Computed values

GaN(0001) with 0.75 ML Cl (relative to top-layer Ga), top Ga atom (originally bonded to 3 N and 2 Cl) carrying 1 CH3COO (the surface has 1 Cl fewer), 1.05 nm² cell
functional: r2SCAN+rVV10
remark: the polar slab has an unscreened field
Bader charge of the Ga atom: 1.75 e
Q_Bader(ligands, total): -0.65 e
outward displacement Δz of the gallium atom: -0.16 Å
bond length from the Ga atom to its nearest bonded surface atom: 1.92 Å
residual coordination number of the Ga atom to the surface: 3

hexacoordinate site on the (01-12) face of GaF3, top Ga atom (originally bonded to 6 F) carrying 1 OCH3 (the surface has 1 F fewer), 2.01 nm² cell
functional: r2SCAN+rVV10
remark: a state may be metastable
Bader charge of the Ga atom: 2.19 e
Q_Bader(ligands, total): -0.58 e
outward displacement Δz of the gallium atom: 0.05 Å
bond length from the Ga atom to its nearest bonded surface atom: 1.94 Å
residual coordination number of the Ga atom to the surface: 4